Computed values

crystal	space group	system	functional	remark	result	measured
W2Ag	Fmmm, no. 69	-	LAK	-	DOS near E_F (about ±0.2 eV) 0.629 states/eV per atom; mean Fermi speed 5.549 10⁵ m/s	-
BiSbSeTe2	Cm	+4.5% biaxial strain in the (001) plane	HSE06@PBE	-	theoretical E_g^dir 0.633 eV	-
LaAlH6	R-3m, no. 166	biaxially strained by -0.5% in the (0001) plane	GW (G0W0@PBE)	-	theoretical E_g 3.8 eV	-
SnPtS4	P2/m	+1% biaxial strain in the (100) plane	GW (G0W0@PBE)	-	theoretical E_g^dir 1.544 eV	-
CuFeV2O7	C2, no. 5	biaxially strained by +0.8% in the (010) plane	DFT-PBEsol	-	magnetic moment per atom 0.4 μB/atom	-
Na2HfMoO6	R3, no. 146	[1-100] axis strained uniaxially by +1%	DFT-PBEsol	doubtful	effective mass of electrons 0.60 mₑ	-
ZrSnS2Se2	-	two-dimensional (2D) nanosheet, uniaxial strain ε_xx = +2%, x ∥ shortest lattice vector	LAK	-	theoretical E_g 0.4 eV	-
MoWS4	-	two-dimensional (2D) nanosheet, biaxial in-plane strain ε = +3%	DFT-HSE06	-	conduction band minimum below the vacuum level 4.4 eV	-
AgLiO	P63/mmc, no. 194	same cell size and shape as NaLiO	optB88-vdW	doubtful	DOS near E_F (about ±0.2 eV) 0.121 states/eV per atom	-
TiSiC2	P3m1, no. 156	+2% biaxial strain parallel to (0001), zero out-of-plane strain	DFT (LDA)	-	E(ε) − E(0) 12.61 meV/atom; average in-plane stress (σ_xx + σ_yy)/2 (tensile > 0) 9.326 GPa	-
Zn2SSe	P3m1, no. 156	[11-20] axis strained uniaxially by -1.5%	PET-OMat-S (machine-learned potential)	without LO-TO splitting	highest Γ-point phonon frequency 283 1/cm	-
Ga5AlP6	Cm, no. 8	biaxially strained by +2% in the (001) plane	GFN1-xTB (tight binding)	-	E(ε) − E(0) 8.013 meV/atom; average in-plane stress (σ_xx + σ_yy)/2 (tensile > 0) 2.795 GPa	-
V6FeGe	Pm-3, no. 200	-	MACE-MPA-0 (machine-learned potential)	-	longitudinal sound velocity v_l (polycrystalline) 6.141 km s⁻¹; transverse sound velocity v_t of the polycrystalline aggregate 3.389 km s⁻¹; Debye temperature from elastic constants 481.5 K	-
GaSn	Pm-3m, no. 221	-	SevenNet-0 (machine-learned potential)	-	volume per atom 24 Å³/atom	-
Al4P3As	Cm	-	HSE06@PBE	-	theoretical E_g 2.2 eV	-
Sc4InN5	I4/mmm	-	DFT-PBEsol	-	volume per atom 11 Å³/atom	-
Ta2O5	Cmmm, no. 65	input structure in space group P2/m	DFT-PBEsol	-	theoretical density 7.584 g cm⁻³; average distance from each atom to its closest neighbor 1.936 Å; cell parameter a 3.845 Å; unit cell dimension b 13.02 Å; c 3.866 Å; min. NN distance for Ta 1.903 Å	Ta2O5 (rhombic): density 8.2 g/cm³
PtCo2NiB4	Pm	-1% biaxial strain in the (100) plane	PET-OMat-S (machine-learned potential)	-	E(ε) − E(0) 1.925 meV/atom; average in-plane stress (σ_xx + σ_yy)/2 (tensile > 0) -3.644 GPa	-
In3Se2S	-	two-dimensional (2D) nanosheet	DFT-r2SCAN	-	theoretical E_g 2.0 eV	-
TiSnTaS6	-	two-dimensional (2D) nanosheet, biaxial in-plane strain ε = +3.6%	DFT-PBEsol	-	DOS near E_F (about ±0.2 eV) 0.204 states/eV per atom; E(ε) − E(0) 22.89 meV/atom; avg. in-plane σ_2D (tension > 0) 2.701 N/m	-
Cu2InAlTe4	I-4	-1.2% uniaxial strain along [110]	DFT (LDA)	-	harmonic mean of the directional hole effective masses 0.118 mₑ	-
Al4SbAs3	Pmm2	-	DFT-PBEsol	-	bulk modulus K 66 GPa	-
VWC	Pmn21, no. 31	under uniaxial strain of +1.6% in the [100] direction, other dimensions fixed	DFT-PBE	-	average distance from each atom to its closest neighbor 2.062 Å; shortest V nearest-neighbour distance 2.031 Å; d_max from V to its first coordination shell 2.060 Å	-
Ge5C	P3m1, no. 156	-	GFN1-xTB (tight binding)	-	DOS near E_F (about ±0.2 eV) 0.113 states/eV per atom	-
VSiC2	P63mc	-	PET-OMat-S (machine-learned potential)	-	VRH shear modulus G 85.60 GPa; Hill-averaged Young's modulus 223.9 GPa; c11 342.3 GPa; c12 124.8 GPa; c13 108.6 GPa; c33 379.4 GPa	-
In3Ga2Sb5	R3m	+1.5% biaxial strain in the (0001) plane, other dimensions held	MACE-MPA-0 (machine-learned potential)	-	E(ε) − E(0) 4.811 meV/atom; average in-plane stress (σ_xx + σ_yy)/2 (tensile > 0) 1.477 GPa	-
HfN	P63/mmc	-	MACE-MPA-0 (machine-learned potential)	-	minimum optical phonon frequency ω_min at the Γ point (imaginary modes negative) 115.6 1/cm	-
AgIn	P-6m2, no. 187	biaxially strained by -1% in the (11-20) plane	DFT-PBE	-	DOS near E_F (about ±0.2 eV) 0.310 states/eV per atom; mean Fermi speed 11.14 10⁵ m/s; average in-plane stress (σ_xx + σ_yy)/2 (tensile > 0) -0.677 GPa	-
CdZnSSe	Amm2, no. 38	-	DFT-PBE	-	DOS near E_F (about ±0.2 eV) 0.202 states/eV per atom; mean Fermi speed 3.793 10⁵ m/s	-
NbMn	Cmmm, no. 65	-	rSCAN	-	DOS(E_F) 1.045 states/eV per atom; mean Fermi speed 4.525 10⁵ m/s; spin polarization around the Fermi energy -9.77 %; maximum spin magnetic moment on a single atom 2.854 Bohr magnetons	-
α-LiBO2	-	[001] axis strained uniaxially by -1.5%	SevenNet-l3i5 (machine-learned potential)	doubtful: it relaxed to a cell whose proportions differ from the given one's by over 8%	E(ε) − E(0) 0.293 meV/atom; uniaxial stress σ (positive in tension) -0.624 GPa	-
Ag3In3Sn2	Pmm2	-	TPSS	-	DOS near E_F (about ±0.2 eV) 0.369 states/eV per atom	-